r²SCAN gives SrCa₂Pd₇Pt₂ (R3̄m, No. 166) an electronic density of states at the Fermi level N(EF) of 0.85 per eV per atom.
r²SCAN predicts that ZrAgAu (Imm2, No. 44) has an electronic density of states at the Fermi level N(EF) of 0.50 per eV per atom.
r²SCAN predicts that CaMg₂Cu₉ (R3̄m, No. 166) has an electronic density of states at the Fermi level N(EF) of 0.30 per eV per atom.
r²SCAN predicts that CaPd₄In₂Al (R3̄m, No. 166) has an electronic density of states at the Fermi level N(EF) of 0.32 per eV per atom.
r²SCAN predicts that SrCaAu₄Sn₂ (R3̄m, No. 166) has an electronic density of states at the Fermi level N(EF) of 0.35 per eV per atom.
r²SCAN+rVV10 predicts that rock-salt cadmium(II) telluride (Fm3̄m, No. 225) has an electronic density of states at the Fermi level N(EF) of 0.42 per eV per atom.
r²SCAN gives Ti₃Rh₃Ga₂ (R3m, No. 160) an electronic density of states at the Fermi level N(EF) of 0.15 per eV per atom.
r²SCAN gives Y₂TiPt₃Al₄ (P4̄m2, No. 115) an electronic density of states at the Fermi level N(EF) of 0.68 per eV per atom.
r²SCAN gives La₅Sn₃I (P6₃/mcm, No. 193) an electronic density of states at the Fermi level N(EF) of 0.41 per eV per atom.
r²SCAN gives Hf₃Zr₃AlSb₂ (P6̄2m, No. 189) an electronic density of states at the Fermi level N(EF) of 0.31 per eV per atom.
r²SCAN predicts that YHf₂Co₉ (R3̄m, No. 166) has an electronic density of states at the Fermi level N(EF) of 1.09 per eV per atom.
r²SCAN gives Y₃Al (P6₃/mmc, No. 194) an electronic density of states at the Fermi level N(EF) of 0.92 per eV per atom.